amorphous HfO2 surface with an OH density of 6.7 nm⁻², methoxo(methyl)bis(methylcyclopentadienyl)hafnium adsorbed on a full inhibitor layer of ethanol (bound by EtOH + OH* → C2H5O* + H2O; 5.9 per nm²), 1.19 nm² surface unit cell; optB88-vdW//r²SCAN+rVV10 (remark: not checked against measurements; one patch of a glass that a learned potential made); adsorption energy for molecular (undissociated) adsorption, negative if favourable: -1.14 eV
clean TiN(100) surface, bis(acetylacetonato)dicarbonylruthenium adsorbed on a full inhibitor layer of bis(dimethylamino)dimethylsilane (bound by SiMe2(NMe2)2 → SiC4H12N* + C2H6N*; 1.1 per nm²), 1.78 nm² surface unit cell; rev-vdW-DF2//r²SCAN+rVV10 (remark: not checked against measurements); adsorption energy for molecular (undissociated) adsorption, negative if favourable: -0.83 eV